Calculated properties

| Compound | Space group | Case | Functional | M$_{tot}$ per cell [μB] | Maximum local spin moment [μB] |
|---|---|---|---|---|---|
| CsRbTl$_{2}$I$_{4}$ | P2/m | Hg-for-Tl substitution (site 1 of 2), 1 in 8 | DFT-PBEsol | 1 | 0.396 |